monoclinic TaZr3Si4 (Pm); r2SCAN meta-GGA; bulk resistivity at room temperature 32 micro-ohm cm
Ir2PdSi2 (P4/mbm); r2SCAN meta-GGA; bulk resistivity at room temperature 21 micro-ohm cm
Ti3C2Ge MAX phase; DFT (PBEsol); bulk resistivity at room temperature 15 micro-ohm cm [experiment: resistivity = 28.6 μΩ cm (ceramic)]
hexagonal IrRu2 (P63/mmc); DFT (PBEsol); bulk resistivity at room temperature 7 micro-ohm cm
cubic AgPd4Y (F-43m); r2SCAN meta-GGA; bulk resistivity at room temperature 29 micro-ohm cm
tetragonal CuCaPN (P4/nmm); r2SCAN meta-GGA; bulk resistivity at room temperature 14 micro-ohm cm
tetragonal HfZr3CN3 (P4mm); DFT (PBEsol); bulk resistivity at room temperature 15 micro-ohm cm
orthorhombic IrMo3Ti4 (Pmmm); r2SCAN meta-GGA; bulk resistivity at room temperature 28 micro-ohm cm
tetragonal AlGaCu (P4/nmm); DFT (PBEsol); bulk resistivity at room temperature 6 micro-ohm cm
Ti3MoC3N (Amm2); DFT (PBEsol); bulk resistivity at room temperature 28 micro-ohm cm
orthorhombic WTi (Amm2); r2SCAN meta-GGA; bulk resistivity at room temperature 27 micro-ohm cm
RuNiAgAl2 (I4mm), +2.25% biaxial strain in the (001) plane; r2SCAN meta-GGA; bulk resistivity at room temperature 12 micro-ohm cm
VMo3 (P4/mmm); r2SCAN meta-GGA; bulk resistivity at room temperature 5 micro-ohm cm
tetragonal GaCa2Sr (P4mm); r2SCAN meta-GGA; bulk resistivity at room temperature 33 micro-ohm cm
MgYCu2Ga2 (P-3m1), on the lattice of MgYIr2Ga2; DFT (PBEsol); bulk resistivity at room temperature 20 micro-ohm cm
α-AuTi; r2SCAN meta-GGA; bulk resistivity at room temperature 16 micro-ohm cm
MoNb6In (Pm-3); r2SCAN meta-GGA; bulk resistivity at room temperature 56 micro-ohm cm
cubic GaCoRuZr (F-43m); DFT (PBEsol) (remark: doubtful); bulk resistivity at room temperature 17 micro-ohm cm
tetragonal NiCu3 (I4/mmm); r2SCAN meta-GGA; bulk resistivity at room temperature 2 micro-ohm cm [experiment: Cu0.75Ni0.25 (alloy, Fm-3m): resistivity = 30.6 μΩ cm (polycrystal, 293 K, annealed, nominal composition)]
RuMo5Al2 (P-4m2); DFT (PBEsol); bulk resistivity at room temperature 20 micro-ohm cm
hexagonal Nb2CN (P63/mmc); DFT (PBEsol); bulk resistivity at room temperature 23 micro-ohm cm
Ta3NbV2N6 (P-6); DFT (PBEsol); bulk resistivity at room temperature 19 micro-ohm cm
hexagonal AlLa (P63/mmc); DFT (PBEsol); bulk resistivity at room temperature 60 micro-ohm cm
trigonal Ga2NAs (P3m1), biaxially strained by +1% in the (0001) plane, cell otherwise fixed; DFT (PBEsol); bulk resistivity at room temperature 45 micro-ohm cm
Zr3Cu4Si2 (P-62m), on the lattice of Zr3Cu4Ge2; r2SCAN meta-GGA (remark: doubtful); bulk resistivity at room temperature 85 micro-ohm cm
hexagonal GaAlY (P-6m2), cell parameters taken from YAlSi; DFT (PBEsol); bulk resistivity at room temperature 23 micro-ohm cm
rhombohedral Pt5W (R32); r2SCAN meta-GGA; bulk resistivity at room temperature 45 micro-ohm cm
hexagonal AlTa4C2As (P-6m2); r2SCAN meta-GGA; bulk resistivity at room temperature 21 micro-ohm cm
hexagonal LaY2Si6 (P6/mmm); DFT (PBEsol); bulk resistivity at room temperature 29 micro-ohm cm
tetragonal La2MgN2 (I4/mmm); r2SCAN meta-GGA; bulk resistivity at room temperature 93 micro-ohm cm
rhombohedral Mo2Zr3 (R-3m); DFT (PBEsol); bulk resistivity at room temperature 47 micro-ohm cm
monoclinic Rh2Ru4WTa (C2/m); DFT (PBEsol); bulk resistivity at room temperature 13 micro-ohm cm